Calculated properties

Crystal, System, Method, Remark, C_Q(¹⁷O) [MHz]
"InGaZnO4 (amorphous, quench rate = 270 K/ps)", "O atom (bonded to 1 In, 1 Ga and 1 Zn; 2.79 Å from the defect) at interstitial H (charge -1; as H on metal; nearest metals Zn at 1.6 Å, In at 2.1 Å, Ga at 2.3 Å, Ga at 2.9 Å and Ga at 3.0 Å)", LAK on r²SCAN geometries, such values missed their lab check; a learned potential made the glass; usually not the lowest form at this charge, 3.58